First-principles data

When MnFeGa2 (Pmmm) is calculated with DFT (r2SCAN), the elastic constant C44 is 76.4 GPa, the elastic constant C55 is 41.8 GPa and the elastic constant C66 is 81.1 GPa.

When SrFe2P2 (I4/mmm) is calculated with DFT (r2SCAN), the elastic constant C11 is 148 GPa, the elastic constant C12 is 24.5 GPa, the elastic constant C13 is 36.4 GPa, the elastic constant C33 is 84.0 GPa, the elastic constant C44 is 37.6 GPa and the elastic constant C66 is 62.4 GPa.

We ran DFT (r2SCAN) on La₃CuAu₂In₃ intermetallic (P6̄2m) and found that its elastic constant C11 is 106 GPa, its elastic constant C12 is 38.8 GPa, its elastic constant C13 is 69.9 GPa, its elastic constant C33 is 101 GPa and its elastic constant C44 is 42.4 GPa.

We ran r2SCAN+rVV10 on CsSnSe3 (P-1) and found that its elastic constant C44 is 6.7 GPa, its elastic constant C55 is 18.2 GPa, its elastic constant C66 is 7.7 GPa, its elastic constant C14 is -0.9 GPa, its elastic constant C15 is -1.5 GPa and its elastic constant C16 is 1.8 GPa.

We ran r2SCAN+rVV10 on La₂MgBi₄ intermetallic (P4̄m2) and found that its elastic constant C11 is 90.3 GPa, its elastic constant C12 is 48.3 GPa, its elastic constant C13 is 37.7 GPa, its elastic constant C33 is 45.0 GPa, its elastic constant C44 is 29.4 GPa and its elastic constant C66 is 44.7 GPa.

When Ca₂Ir₂Ga₃ intermetallic (C2/m) is calculated with DFT (r2SCAN), the elastic constant C11 is 104 GPa, the elastic constant C12 is 55.4 GPa, the elastic constant C13 is 48.2 GPa, the elastic constant C22 is 163 GPa, the elastic constant C23 is 103 GPa and the elastic constant C33 is 155 GPa.

When Zn2InPN4 (Pmn21) is calculated with DFT (r2SCAN), the elastic constant C11 is 313 GPa, the elastic constant C12 is 135 GPa, the elastic constant C13 is 108 GPa, the elastic constant C22 is 287 GPa, the elastic constant C23 is 92.2 GPa and the elastic constant C33 is 355 GPa.

When calcium chromium oxide (CaCrO₄) (Cmcm) is calculated with DFT (r2SCAN), the elastic constant C11 is 118 GPa, the elastic constant C12 is 29.6 GPa, the elastic constant C13 is 17.4 GPa, the elastic constant C22 is 129 GPa, the elastic constant C23 is 36.8 GPa and the elastic constant C33 is 154 GPa.

We ran DFT (r2SCAN) on C₂LaLiN₄ (P2₁/m) and found that its elastic constant C46 is -4.0 GPa.

We ran DFT (r2SCAN) on Sr₃Cu₈Sn₄ intermetallic (P6₃mc) and found that its elastic constant C11 is 119 GPa, its elastic constant C12 is 46.4 GPa, its elastic constant C13 is 44.0 GPa, its elastic constant C33 is 108 GPa and its elastic constant C44 is 33.8 GPa.

We ran DFT (r2SCAN) on ordered CuIn₀.₅Ga₁.₅ (P4̄m2) and found that its elastic constant C11 is 135 GPa, its elastic constant C12 is 51.2 GPa, its elastic constant C13 is 66.2 GPa, its elastic constant C33 is 119 GPa, its elastic constant C44 is 38.3 GPa and its elastic constant C66 is 25.4 GPa.

We ran DFT (r2SCAN) on Y₃Sc intermetallic (Imm2) and found that its elastic constant C44 is 27.3 GPa, its elastic constant C55 is 26.7 GPa and its elastic constant C66 is 28.3 GPa.

We ran DFT (r2SCAN) on Y₂Mg₃Zn₂ intermetallic (C2/m) and found that its elastic constant C44 is 48.7 GPa, its elastic constant C55 is 19.8 GPa, its elastic constant C66 is 31.8 GPa, its elastic constant C15 is 6.3 GPa, its elastic constant C25 is 1.8 GPa and its elastic constant C35 is -11.5 GPa.

We ran DFT (r2SCAN) on ordered YGa₀.₇₅Al₀.₂₅ (Pmm2) and found that its elastic constant C11 is 122 GPa, its elastic constant C12 is 54.1 GPa, its elastic constant C13 is 34.6 GPa, its elastic constant C22 is 106 GPa, its elastic constant C23 is 43.0 GPa and its elastic constant C33 is 141 GPa.

When strontium hafnium oxide (SrHf₁₅O₃₁) (P1) is calculated with DFT (r2SCAN), the elastic constant C11 is 295 GPa, the elastic constant C12 is 138 GPa, the elastic constant C13 is 160 GPa, the elastic constant C22 is 260 GPa, the elastic constant C23 is 155 GPa and the elastic constant C33 is 360 GPa.

We ran r2SCAN+rVV10 on ZnInGaTe4 (I-4) and found that its elastic constant C16 is 0.4 GPa.

We ran DFT (r2SCAN) on Y2MgCBi (P4/mmm) and found that its elastic constant C11 is 163 GPa, its elastic constant C12 is 39.1 GPa, its elastic constant C13 is 44.3 GPa, its elastic constant C33 is 151 GPa, its elastic constant C44 is 62.1 GPa and its elastic constant C66 is 47.8 GPa.

When ZrNF (P21/c) is calculated with DFT (r2SCAN), the elastic constant C46 is -2.2 GPa.

When C₆H₂Ag₂N₂O₄ (P4₃) is calculated with r2SCAN+rVV10, the elastic constant C16 is -0.2 GPa.

We ran r2SCAN+rVV10 on strontium lanthanum bismuth nitride (Sr₂La₄Bi₃N₂) (I4/mmm) and found that its elastic constant C11 is 102 GPa, its elastic constant C12 is 47.3 GPa, its elastic constant C13 is 27.8 GPa, its elastic constant C33 is 97.1 GPa, its elastic constant C44 is 24.1 GPa and its elastic constant C66 is 42.0 GPa.

When silver gold indium oxide (Ag₃AuIn₃O₈) (P1̄) is calculated with DFT (r2SCAN), the elastic constant C45 is 0.4 GPa, the elastic constant C46 is -0.2 GPa and the elastic constant C56 is 0.0 GPa.

We ran DFT (r2SCAN) on InO₆SbSr₂ (C2/m) and found that its elastic constant C46 is -3.3 GPa.

When calcium iron silicide (CaFeSi₂) (P2₁/m) is calculated with DFT (r2SCAN), the elastic constant C46 is 1.8 GPa.

When erbium nickel boride (ErNiB₄) (Pbam) is calculated with DFT (r2SCAN), the elastic constant C44 is 115 GPa, the elastic constant C55 is 124 GPa and the elastic constant C66 is 214 GPa.